DFT results

At the r2SCAN+rVV10 level, the band of the Hf-O stretch of O bonded to C and Hf (the lower in wavenumber of 2 such; one mode per cell) at the reacting site after the step O-H* + Hf(OEt)4 → O-Hf(OEt)3* + EtOH on α-cristobalite SiO2(101) surface with 4.9 single silanol groups per nm² (1.6 nm² cell) (remark: such values missed their lab check in r2SCAN+rVV10; the product may have lower forms) shows a harmonic wavenumber of 517 cm-1 and a harmonic wavenumber with D in place of H of 492 cm-1.